First-principles data

Compound	Space group	Case	Functional	Remark	Result
low-cristobalite SiO2(101) (NH2 coverage: 4.9 nm⁻²)	-	band of the C-C stretch of CH3 bonded to C (mixed with the N-C stretch of CH3 bonded to N; the higher in wavenumber of 2 such; 2 modes per cell) at the reacting site after the step N-H* + Hf(NEtMe)4 → N-Hf(NEtMe)3* + HNEtMe, A_cell = 1.6 nm²	rev-vdW-DF2	such values missed their lab check in r2SCAN+rVV10; one of several forms of this termination; the product may have lower forms	intensity-weighted average harmonic wavenumber 999 cm-1
amorphous InGaZnO4 with 6.9 OH/nm²	-	band of the bend of OH bonded to Ga (the lower in wavenumber of 2 such; one mode per cell) at the reacting site before the step O-H* + Si(OEt)4 → O-Si(OEt)3* + EtOH, A_cell = 1.2 nm²	r²SCAN+rVV10	such values missed their lab check in r2SCAN+rVV10; one small patch, and a learned potential made the glass	harmonic vibrational frequency 827 cm-1
dimerized Ge(100)-(2×1) slab with one Ge–OH and one Ge–H bond per dimer (all Ge–OH on the same side of the row)	-	band of the Hf-N stretch of N bonded to two C and Hf (mixed with the rock of CH3 bonded to C; the highest in wavenumber of 3 such; one mode per cell) at the reacting site after the step O-H* + Hf(NEtMe)4 → O-Hf(NEtMe)3* + HNEtMe, A_cell = 1.3 nm²	r²SCAN+rVV10	the product may have lower forms	harmonic vibrational frequency 572 cm-1; harmonic wavenumber with deuterium substituted for hydrogen 498 cm-1
C-type scandium oxide	-	F(O)–H(i), charge 0, C1 symmetry, local vibrational mode: the highest of 3	RPBE at r²SCAN's lattice	-	harmonic wavenumber for a supercell of 80 lattice sites with single-k-point sampling 1392 cm-1
β-Si3N4(0001) with 6.0 NH2 and 6.0 NH per nm²	-	band of the symmetric N-H stretch of NH2 bonded to Si (one mode per cell) at the reacting site before the step N-H* + N-HfCl3* → (N)2HfCl2* + HCl (earlier: HfCl4 binds at N-H and loses Cl as HCl), 1.5 nm² cell	r²SCAN+rVV10	such values missed their lab check in r2SCAN+rVV10	harmonic vibrational frequency 3550 cm-1; anharmonic vibrational frequency in the Morse approximation 3392 cm-1; harmonic wavenumber with deuterium substituted for hydrogen 2568 cm-1
clean GaN(10-10)	-	band of the skeletal bend at N bonded to two C and two Ga (mixed with the skeletal bend at Ga bonded to four N; rock of CH3 bonded to N; the higher in wavenumber of 2 such; one mode per cell) at the reacting site after the step Hf(NMe2)4 → Hf(NMe2)3* + NMe2*, A_cell = 1.0 nm²	PBEsol	the product may have lower forms	harmonic vibrational frequency 490 cm-1
hydroxylated α-Al2O3(0001) slab bearing 15.3 bridging OH per square nanometer of surface	-	band of the antisymmetric C-H stretch of CH2 bonded to C and Zn (mixed with the antisymmetric C-H stretch of CH3 bonded to C; one mode per cell) at the reacting site after the step O-SiMe3* + ZnEt2 → O-ZnEt* + SiMe3Et (earlier: SiMe3(NMe2) binds at O-H and loses NMe2 as HNMe2), A_cell = 1.4 nm²	rev-vdW-DF2	such values missed their lab check in r2SCAN+rVV10; the product may have lower forms	harmonic vibrational frequency 2977 cm-1
bare Mo(110)	-	gain peak (mostly the bend of NH bonded to C and two Mo) in the infrared difference spectrum (after less before, reacting groups only, field normal to the surface, 20 cm-1 line width) of the step aniline → NHPh* + H* (aniline dissociates at a bond to H), 1.1 nm² cell	r²SCAN+rVV10	such values missed their lab check in r2SCAN+rVV10; the product may have lower forms	harmonic vibrational frequency 1160 cm-1
zinc-blende GaAs	F-43m	Si on Ga's site next to a vacancy of Ga, charge 0, Cs symmetry, local vibrational mode: the 3rd highest of 3	r2SCAN	the ground state's spin is unsure	harmonic frequency 354 cm-1; harmonic wavenumber for a supercell of 64 lattice sites with single-k-point sampling 354 cm-1; harmonic wavenumber for ²⁸Si → ³⁰Si isotopic substitution at the Si atom of the defect 344 cm-1
hydroxylated hexagonal La2O3(0001), with 10.0 OH per nm²	-	band of the bend of OH bonded to three La (the higher in wavenumber of 2 such; 6 modes per cell) at the reacting site after the step O-H* + MoO2Cl2 → O-MoO2Cl* + HCl, 1.2 nm² cell	rev-vdW-DF2	such values missed their lab check in r2SCAN+rVV10; one of several forms of this termination; the product may have lower forms	intensity-weighted average harmonic wavenumber 584 cm-1
clean Ir(111)	-	band of the bend of IrH bonded to 9 Ir and Si (the lower in wavenumber of 2 such; one mode per cell) at the reacting site after the step SiH3* → SiH2* + H* (earlier: SiH4 dissociates at its bond to H), A_cell = 1.0 nm²	PBEsol	such values missed their lab check in r2SCAN+rVV10; one H had left the Si atom beforehand, which the equation doesn't show; the product may have lower forms	harmonic vibrational frequency 320 cm-1
zinc-blende indium phosphide	-	N(P)–V(P), charge +1, C1 symmetry, local vibrational mode: the 3rd highest of 3	r2SCAN	the structure may be metastable in r2SCAN	harmonic frequency 396 cm-1; harmonic wavenumber for a supercell of 64 lattice sites with single-k-point sampling 403 cm-1; ν̃_harm (¹⁴N → ¹⁵N at the defect's N) 383 cm-1
clean 2×1-reconstructed Si0.25Ge0.75(001) surface	-	band of the wag of PH2 bonded to Si (one mode per cell) at the reacting site after the step PH3(g) → PH2* + H* (at the two atoms of one dimer (bare Si and bare Si)), A_cell = 2.5 nm²	rev-vdW-DF2	the product may have lower forms	harmonic vibrational frequency 620 cm-1
OH/Si(111) at 1 ML coverage (one OH atop each surface Si)	-	band of the torsion of OH bonded to Si (2 modes per cell) at the reacting site before the step O-H* + MoO2Cl2 → O-MoO2Cl* + HCl, A_cell = 1.2 nm²	r²SCAN+rVV10	an idealized termination; less sure, as it couples to atoms that were held	intensity-weighted average harmonic wavenumber 329 cm-1; harmonic wavenumber with deuterium substituted for hydrogen 256 cm-1
clean Ru(0001)	-	band of the C-H stretch of CH3 bonded to N (the 5th highest in wavenumber of 7 such; 2 modes per cell) at the reacting site after the step Ta(NMe2)5 → Ta(NMe2)4* + NMe2*, A_cell = 1.0 nm²	rev-vdW-DF2	such values missed their lab check in r2SCAN+rVV10; the product may have lower forms	intensity-weighted average harmonic wavenumber 2814 cm-1
monoclinic zirconia	-	Ga(Zr)–N(O), charge +3, at a 3-fold site of O, C1 symmetry, local vibrational mode: the highest of 2, mainly a stretch of O-N	HSE06 at r²SCAN's lattice	its lab check passed, but had no case like this	harmonic frequency 1330 cm-1
bixbyite indium oxide	Ia-3	Mo(In)–Si(In), charge +2, C1 symmetry, local vibrational mode: the highest of 4 found about its light atoms, mainly a stretch of O-Si	HSE06 at r²SCAN's lattice	its lab check passed, but had no case like this	harmonic frequency 792 cm-1
hydroxylated monoclinic HfO2(-111) with terminal and bridging OH densities of 2.3 and 2.3 nm⁻² respectively	-	band of the torsion of OH bonded to Hf (mixed with the motion of the slab's own bonds; one mode per cell) at the reacting site before the step O-H* + SiCl4 → O-SiCl3* + HCl, A_cell = 1.3 nm²	r²SCAN+rVV10	such values missed their lab check in r2SCAN+rVV10; less sure, as it couples to atoms that were held	harmonic vibrational frequency 552 cm-1
bixbyite yttrium oxide	-	Hf(Y)–O(i), charge -2, C1 symmetry, local vibrational mode: the 2nd highest of 3	r2SCAN	its lab check passed, but had no case like this; may lie within the host's longitudinal optical band	harmonic frequency 640 cm-1; ¹⁸O-labelled mode wavenumber in the harmonic approximation (label replacing the ¹⁶O of the defect) 635 cm-1; harmonic vibrational frequency with one ¹⁶O atom 2.50 Å from the defect's O replaced by ¹⁸O 632 cm-1
4H-silicon carbide	P63mc	point defect S(Si), 4H polytype, charge +2, C3v symmetry, local vibrational mode: the 3rd highest of 3, mostly of atoms other than the defect's S, in a phonon gap	RPBE at r²SCAN's lattice	its lab check passed, but had no case like this	harmonic frequency 678 cm-1
rutile germanium dioxide	P42/mnm	point defect N(O), charge -1, C2v symmetry, local vibrational mode: the only one	HSE06 at r²SCAN's lattice	its lab check passed, but had no case like this	harmonic frequency 1004 cm-1
clean AlN(10-10)	-	band of the symmetric Si-C stretch of CH3 bonded to Si (mixed with the Al-N stretch of N bonded to three Al and Si; skeletal bend at Al bonded to four N; the higher in wavenumber of 2 such; one mode per cell) at the reacting site after the step SiMe3(NMe2) → SiMe3* + NMe2*, A_cell = 0.9 nm²	rev-vdW-DF2	the product may have lower forms; less sure, as it couples to atoms that were held	harmonic vibrational frequency 663 cm-1
C	Fd-3m	Ge on C's site next to interstitial C, charge -1, Cs symmetry, local vibrational mode: the highest of 5 found about its light atoms, mainly a stretch of C-C	r2SCAN	the defect has a further local mode, which wasn't calculated	harmonic frequency 1853 cm-1; ω_harm (¹²C → ¹³C at the defect's C) 1816 cm-1; harmonic LVM frequency ω with ¹³C instead of ¹²C at one neighbour 1.32 Å from the defect C atom 1824 cm-1
clean Ta(110)	-	band of the bend of CH bonded to two C and Ru (the 6th highest in wavenumber of 6 such; 3 modes per cell) at the reacting site after the step RuCp2 → Ru(C5H5)* + C5H5*, A_cell = 1.2 nm²	r²SCAN+rVV10	such values missed their lab check in r2SCAN+rVV10; the product may have lower forms	intensity-weighted average harmonic wavenumber 780 cm-1; harmonic wavenumber with deuterium substituted for hydrogen 592 cm-1
clean Al(111)	-	band of the Al-Cl stretch of Cl bonded to Al and Mo (2 modes per cell) at the reacting site after the step MoCl5 → MoCl4* + Cl*, A_cell = 1.1 nm²	rev-vdW-DF2	such values missed their lab check in r2SCAN+rVV10; the product may have lower forms	intensity-weighted average harmonic wavenumber 316 cm-1
wurtzite zinc oxide	-	Si(Zn)–Sn(Zn), charge +2, Cs symmetry, local vibrational mode: the highest of 6, mainly a stretch of O-Si	RPBE at r²SCAN's lattice	its lab check passed, but had no case like this	harmonic frequency 880 cm-1
molybdenite (molybdenum disulfide)	P63/mmc	C(S)–V(S), 2H polytype, at the measured lattice, charge -1, Cs but nearly C3v symmetry, local vibrational mode: the highest of 3	r2SCAN	-	harmonic frequency 732 cm-1; ω_harm (¹²C → ¹³C at the defect's C) 705 cm-1
clean Rh(111)	-	band of the skeletal bend at Ni bonded to three C and three Rh (mixed with the skeletal bend at C bonded to Ni and O; Rh-C stretch of C bonded to Ni, O and Rh; one mode per cell) at the reacting site after the step Ni(CO)4 → Ni(CO)3* + CO*, A_cell = 1.0 nm²	rev-vdW-DF2	such values missed their lab check in r2SCAN+rVV10; the product may have lower forms	harmonic vibrational frequency 468 cm-1
CuAu-I ordered GaInAs2	P-4m2	Sn(In)–H(i), In and Ga in alternate (001) planes (the real alloy is mostly random), charge 0, Cs symmetry, local vibrational mode: the 3rd highest of 3, a bend or wag of H across its bond to Sn	RPBE at r²SCAN's lattice	-	harmonic wavenumber for a supercell of 64 lattice sites with single-k-point sampling 631 cm-1
antiferrodistortive strontium titanate	-	Al(Ti)–H(i), charge 0, C1 but nearly Cs symmetry, local vibrational mode: the 2nd highest of 3, a bend or wag of H across its bond to O	r2SCAN	the perfect host has unstable modes in r2SCAN	harmonic frequency 974 cm-1